1. monoclinic hafnium oxide, complex of a vacant O site and a substitutional Al impurity at the Hf site, charge -1, on the O site with 4 Hf at 2.14 to 2.25 Å, atom: Hf with 6 O at 2.06 to 2.24 Å, 2.1 Å from the defect: PBEsol ΔSCF on r2SCAN geometries (remark: such values missed their lab check, which had only other elements; the frozen core may make Hf's shifts 10 to 20% too large) core-level Hf 4f binding-energy shift (relative to the perfect crystal) -0.84 eV